Simulation summary

Compound & Space group & Method & Net moment [μB/atom] \\
\hline
tetragonal Fe2 Ga1 Mn1 & P4/mmm, no. 123 & r2SCAN meta-GGA & 2.04 \\